First-principles data

Within PET-OMat-S (machine-learned potential), NbLi (Pm-3m, #221) is found to have a volume per atom of 15.3 Å3/atom.
Within PBEsol, a sheet of CdI2 (+1.6% biaxial strain in its plane) is found to have a mean nearest-neighbour (NN) spacing of 2.991 Å, a distance between the outermost atomic planes of 3.351 Å, a min. I–1NN distance of 2.991 Å and a first-shell I bond distance (max.) of 2.991 Å.
Within PBE, zinc-blende ZnSe (F-43m) is found to have a bulk modulus K of 57 GPa. As measured, it has a bulk modulus of 61.8 GPa.
TaMoCo2 (Cmmm, #65) (+2.4% shear strain between [001] and [100]) was studied in PET-OMat-S (machine-learned potential), where its wavenumber of the lowest-lying optical phonon at the Brillouin zone centre (negative if imaginary) equals 63.20 cm^-1.
Within PBE+D3(BJ), hexagonal La2O3 (P-3m1) (+2.25% biaxial strain in the (0001) plane) is found to have a computed Eg^dir of 3.933 eV. In the lab, La2O3 (C-form, Ia-3) shows an optical gap of 5.6 eV (film, onset of strong absorption, UV absorption edge).
rhombohedral Sb (-1% biaxial strain in the (0001) plane) was studied in PBE (remark: doubtful), where its density of states within about 0.2 eV of the Fermi energy equals 0.087 states/eV per atom.
BiCuSeO (P4/nmm, #129) (+1.6% uniaxial strain along [100], other dimensions held) was studied in PBE (remark: doubtful), where its stress along the uniaxial loading direction (positive for tension) equals 2.021 GPa.
Within PBEsol, Pb2TiSnO6 (P4/mmm, #123) is found to have a unit-cell parameter a of 5.645 Å, a c lattice constant of 4.016 Å, a crystallographic density Dx of 8.786 g cm⁻³, a mean nearest-neighbour (NN) spacing of 2.139 Å, a min. O–1NN distance of 1.944 Å and a first-shell O bond distance (max.) of 2.047 Å.
Within PBEsol, NaTlSb2Te4 (C2/m, #12) is found to have a hole effective mass mh* harmonically averaged over directions of 0.151 mₑ.
Within LDA, ordered Sn0.5Ge0.5 (P63mc, #186) (remark: without LO-TO splitting) is found to have an ω_max(Γ) of 238 cm^-1.
Within PBEsol, NaCu7O4 (C2/m, #12) is found to have a bulk modulus K of 98 GPa.
Within PBEsol, CaBe2Ge2-type SrPt2As2 (-1.6% biaxial strain in the (100) plane) (remark: doubtful) is found to have a strain energy per atom of 4.737 meV/atom.